Simulation summary

DFT (r2SCAN) gives CuGeON (Pmc2_1, No. 26) a band-gap shift per unit pressure of 26.3 meV/GPa, a calculated band gap volume deformation potential of -1.94 eV and a modulus of hydrostatic compression of 73.6 GPa.
r2SCAN+rVV10 gives PaBr11 (P-1) a band-gap shift per unit pressure of -17.8 meV/GPa, a calculated band gap volume deformation potential of 0.20 eV, a calculated logarithmic volume derivative of the minimum direct bandgap of 0.38 eV and a modulus of hydrostatic compression of 11.1 GPa.
DFT (r2SCAN) gives VMg2SbO6 (R3, No. 146) a band-gap shift per unit pressure of -2.8 meV/GPa, a calculated band gap volume deformation potential of 0.52 eV, a calculated logarithmic volume derivative of the minimum direct bandgap of 0.48 eV, a slope of ln(magnetic moment) vs. ln(volume) of 0.12 and a modulus of hydrostatic compression of 186 GPa.
DFT (r2SCAN) predicts that Rb3TiF7 (P4/mbm) has a band-gap shift per unit pressure of -13.1 meV/GPa, a calculated band gap volume deformation potential of 0.38 eV, a calculated logarithmic volume derivative of the minimum direct bandgap of 0.38 eV and a modulus of hydrostatic compression of 28.7 GPa.
DFT (r2SCAN) predicts that barium tetragermanate (P321, No. 150) has a band-gap shift per unit pressure of 64.2 meV/GPa, a calculated band gap volume deformation potential of -6.34 eV, a calculated logarithmic volume derivative of the minimum direct bandgap of -6.34 eV and a modulus of hydrostatic compression of 98.8 GPa.
r2SCAN+rVV10 predicts that Na3LaY2Te6 (C2/m) has a band-gap shift per unit pressure of -71.6 meV/GPa, a calculated band gap volume deformation potential of 2.31 eV, a calculated logarithmic volume derivative of the minimum direct bandgap of 1.38 eV and a modulus of hydrostatic compression of 32.2 GPa.
DFT (r2SCAN) predicts that BiY6O12 (R-3, No. 148) has a band-gap shift per unit pressure of 3.2 meV/GPa, a calculated band gap volume deformation potential of -0.49 eV, a calculated logarithmic volume derivative of the minimum direct bandgap of -0.49 eV, a slope of ln(magnetic moment) vs. ln(volume) of 0.15 and a modulus of hydrostatic compression of 153 GPa.
r2SCAN+U+rVV10 predicts that Mn(HSO4)2·H2O (P2_1/c, No. 14) has a band-gap shift per unit pressure of 43.0 meV/GPa, a calculated band gap volume deformation potential of -1.25 eV, a calculated logarithmic volume derivative of the minimum direct bandgap of -1.02 eV, a slope of ln(magnetic moment) vs. ln(volume) of 0.01 and a modulus of hydrostatic compression of 29.1 GPa.
r2SCAN+rVV10 predicts that C23H27BrO4 (P1, No. 1) has a band-gap shift per unit pressure of -103 meV/GPa, a calculated band gap volume deformation potential of 1.12 eV, a calculated logarithmic volume derivative of the minimum direct bandgap of 1.20 eV and a modulus of hydrostatic compression of 10.8 GPa.
DFT (r2SCAN) predicts that AuPdTeO6 (C2/c, No. 15) has a band-gap shift per unit pressure of 2.7 meV/GPa, a calculated band gap volume deformation potential of -0.29 eV, a calculated logarithmic volume derivative of the minimum direct bandgap of -0.64 eV, a slope of ln(magnetic moment) vs. ln(volume) of 0.22 and a modulus of hydrostatic compression of 106 GPa.
r2SCAN+U+rVV10 gives dittmarite-type NH4CoPO4·H2O a band-gap shift per unit pressure of -13.2 meV/GPa, a calculated band gap volume deformation potential of 0.76 eV, a calculated logarithmic volume derivative of the minimum direct bandgap of 0.72 eV, a slope of ln(magnetic moment) vs. ln(volume) of 0.03 and a modulus of hydrostatic compression of 57.8 GPa.
r2SCAN+U predicts that CaCo2(PO4)2 (C2/c) has a band-gap shift per unit pressure of -17.0 meV/GPa, a calculated band gap volume deformation potential of 1.50 eV, a calculated logarithmic volume derivative of the minimum direct bandgap of 1.24 eV, a slope of ln(magnetic moment) vs. ln(volume) of 0.03 and a modulus of hydrostatic compression of 88.1 GPa.
DFT (r2SCAN) gives CuEuTeF (P4/nmm, No. 129) a band-gap shift per unit pressure of -39.8 meV/GPa, a calculated band gap volume deformation potential of 2.30 eV, a calculated logarithmic volume derivative of the minimum direct bandgap of 2.38 eV, a slope of ln(magnetic moment) vs. ln(volume) of 0.02 and a modulus of hydrostatic compression of 57.7 GPa.
DFT (r2SCAN) gives ZnLi2Ge (F-43m, No. 216) a band-gap shift per unit pressure of 15.1 meV/GPa, a calculated band gap volume deformation potential of -0.85 eV, a calculated logarithmic volume derivative of the minimum direct bandgap of -7.00 eV and a modulus of hydrostatic compression of 56.3 GPa.
r2SCAN+rVV10 gives W3Te4Se2 (P3m1, No. 156) a band-gap shift per unit pressure of 42.1 meV/GPa, a calculated band gap volume deformation potential of -1.35 eV, a calculated logarithmic volume derivative of the minimum direct bandgap of -1.35 eV and a modulus of hydrostatic compression of 32.1 GPa.
DFT (r2SCAN) predicts that InIr2Nb2Sb (I-42d, No. 122) has a band-gap shift per unit pressure of -1.2 meV/GPa, a calculated band gap volume deformation potential of 0.21 eV, a calculated logarithmic volume derivative of the minimum direct bandgap of 0.21 eV and a modulus of hydrostatic compression of 184 GPa.
DFT (r2SCAN) gives Zr2ThF12 (C2/m, No. 12) a band-gap shift per unit pressure of 47.1 meV/GPa, a calculated band gap volume deformation potential of -5.04 eV and a modulus of hydrostatic compression of 107 GPa.
r2SCAN+rVV10 predicts that C6H6N2O2 (P21/c) has a band-gap shift per unit pressure of -41.5 meV/GPa, a calculated band gap volume deformation potential of 0.91 eV, a calculated logarithmic volume derivative of the minimum direct bandgap of 0.93 eV and a modulus of hydrostatic compression of 22.0 GPa.